Calculated properties

crystal & symmetry & functional & formation energy per atom [eV/atom] & observed \\
\hline
orthorhombic TaO$_{2}$ & Pbca, #61 & r2SCAN meta-GGA & -2.84 & - \\
Ta2O5 & Pbam & r2SCAN meta-GGA & -2.98 & Ta2O5 (phase not stated): formation enthalpy = -489 kcal/mol (298 K) \\
hexagonal BaAl$_{2}$O$_{4}$ & P6$_{3}$22, #182 & r2SCAN meta-GGA & -3.32 & BaAl2O4 (hexagonal, P63): formation enthalpy = -2324.2 kJ/mol (298 K) \\
orthorhombic Zr$_{3}$N$_{2}$ & Immm, #71 & r2SCAN meta-GGA & -1.60 & - \\
orthorhombic Li$_{3}$NbO$_{4}$ & Pmn2$_{1}$, #31 & r2SCAN meta-GGA & -2.61 & - \\
orthorhombic Mg(NH$_{3}$)$_{2}$Br$_{2}$ & Pnma, #62 & r²SCAN+rVV10 & -0.84 & Mg(NH3)2Br2 (phase not stated): formation enthalpy = -790 kJ/mol (single crystal) \\
monoclinic Ba(ClO$_{3}$)$_{2}$·H$_{2}$O & C2/c, #15 & r2SCAN meta-GGA & -0.92 & formation enthalpy = -1066 kJ/mol for Ba(ClO3)2(H2O) (298 K) \\
monoclinic GeS & P2$_{1}$/m, #11 & r²SCAN+rVV10 & -0.25 & GeS (Pnma): formation enthalpy = -17 kcal/mol (298 K) \\
monoclinic LaCrN$_{3}$ & C2/c, #15 & r2SCAN meta-GGA & -0.97 & - \\
LiIO3 & P63 & r2SCAN meta-GGA & -1.00 & formation enthalpy = -120.31 kcal/mol (298 K) \\
zircon-type SmVO$_{4}$ & - & r2SCAN meta-GGA & -3.28 & - \\
LaTeF & P63/mmc & r2SCAN meta-GGA & -3.06 & - \\
orthorhombic KMnBr$_{3}$ & Pnma, #62 & r²SCAN+U+rVV10 & -1.57 & - \\
orthorhombic CeBS$_{3}$ & Pna2$_{1}$, #33 & r2SCAN meta-GGA & -1.49 & - \\
rhombohedral Ba$_{3}$Ta$_{2}$O$_{8}$ & R$\bar{3}$m, #166 & r2SCAN meta-GGA & -3.23 & - \\
monoclinic SrCoP$_{2}$O$_{7}$ & P2$_{1}$/c, #14 & r²SCAN+U & -2.64 & - \\
rocksalt CeAs & - & r²SCAN+rVV10 & -1.72 & formation enthalpy = -68.9 kcal/mol (NaCl structure) \\
SrRh2(P2O7)2 & P-1 & r2SCAN meta-GGA & -2.16 & - \\
triclinic Ge$_{3}$(PO$_{4}$)F$_{3}$ & P1, #1 & r2SCAN meta-GGA & -2.00 & - \\
rhombohedral BaAl$_{2}$As$_{2}$O$_{7}$ & R32, #155 & r2SCAN meta-GGA & -2.54 & - \\
novgorodovaite (Ca$_{2}$(C$_{2}$O$_{4}$)Cl$_{2}$·2H$_{2}$O) & - & r2SCAN meta-GGA & -1.80 & - \\
Ca2CuCoN2 & Pmmm & r2SCAN meta-GGA & -0.68 & - \\
monoclinic CaNiH$_{3}$BP$_{2}$O$_{10}$ & C2/c, #15 & r²SCAN+U & -2.25 & - \\
Ba3Cu2Al2F16 & P21 & r2SCAN meta-GGA & -3.51 & - \\